compound  theory  remark  hopping diffusion barrier in the easiest direction [eV]
single Co adatom on Ir(1 ML, pseudomorphic)/Cu(111)  DFT-PBEsol  not checked against measurements; probably depends on the cell's size; the added element's arrangement is assumed  0.328